| Compound | Space group | Case | Theory | Remark | Formation energy [eV] |
|---|---|---|---|---|---|
| cubic PuH2 (plutonium dihydride) | Fm-3m, #225 | neutral V_H center, in the hydrogen-rich limit, using a cell of 24 atoms | MACE-MPA-0 (machine-learned potential) | not the ground state | 1.2 |
| monoclinic Sc3Cu6Ga5 | C2/m, #12 | neutral V_Cu center (next to 5 Cu, 4 Ga and 2 Sc), 28-atom host supercell, chemical potentials taken from the elemental phases | SOGGA | doubtful: it includes the strain energy of another functional's geometry | 1.3 |